## monoclinic silver manganese bromide AgMnBr3(010) surface [No. 12], d_slab = 12.2 Å
DFT (PBEsol) results
conduction band minimum below the vacuum level: 4.6 eV